We ran r²SCAN on CaAuSi (P6_3/mmc) and found that its calcium 3d density of states at the Fermi energy per eV per calcium atom is 0.27, its gold 5d density of states at the Fermi energy per eV per gold atom is 0.14 and its silicon 3p density of states at the Fermi energy per eV per silicon atom is 0.75.
When La2Ni3RhSn4 (P-4m2) is calculated with r²SCAN, the lanthanum 5d density of states at the Fermi energy per eV per lanthanum atom is 0.72, the lanthanum 4f density of states at the Fermi energy per eV per lanthanum atom is 0.081, the nickel 3d density of states at the Fermi energy per eV per nickel atom is 0.48, the rhodium 4d density of states at the Fermi energy per eV per rhodium atom is 0.63, the tin 5s density of states at the Fermi energy per eV per tin atom is 0.031 and the tin 5p density of states at the Fermi energy per eV per tin atom is 0.35.
We ran r²SCAN on Ti5Zn (P-62m) and found that its titanium 3d density of states at the Fermi energy per eV per titanium atom is 0.50 and its zinc 3d density of states at the Fermi energy per eV per zinc atom is 0.011.
We ran r²SCAN on Sc5PdZn4 (P4/mmm) and found that its scandium 3d density of states at the Fermi energy per eV per scandium atom is 1.02, its palladium 4d density of states at the Fermi energy per eV per palladium atom is 0.15 and its zinc 3d density of states at the Fermi energy per eV per zinc atom is 0.019.
When LaRuIn (C2/m) is calculated with r²SCAN, the lanthanum 5d density of states at the Fermi energy per eV per lanthanum atom is 0.49, the lanthanum 4f density of states at the Fermi energy per eV per lanthanum atom is 0.061, the ruthenium 4d density of states at the Fermi energy per eV per ruthenium atom is 0.56, the indium 5s density of states at the Fermi energy per eV per indium atom is 0.048 and the indium 5p density of states at the Fermi energy per eV per indium atom is 0.30.
We ran r²SCAN on BaPtAuIn (R3m) and found that its barium 5d density of states at the Fermi energy per eV per barium atom is 0.38, its platinum 5d density of states at the Fermi energy per eV per platinum atom is 0.23, its gold 5d density of states at the Fermi energy per eV per gold atom is 0.069, its indium 5s density of states at the Fermi energy per eV per indium atom is 0.057 and its indium 5p density of states at the Fermi energy per eV per indium atom is 0.79.
We ran r²SCAN on Ti3Cu2O (P4132) and found that its titanium 3d density of states at the Fermi energy per eV per titanium atom is 1.03, its copper 3d density of states at the Fermi energy per eV per copper atom is 0.15 and its oxygen 2p density of states at the Fermi energy per eV per oxygen atom is 0.045.
We ran r²SCAN on ScPd6Au2 (P42/mnm) and found that its scandium 3d density of states at the Fermi energy per eV per scandium atom is 0.22, its palladium 4d density of states at the Fermi energy per eV per palladium atom is 0.46 and its gold 5d density of states at the Fermi energy per eV per gold atom is 0.11.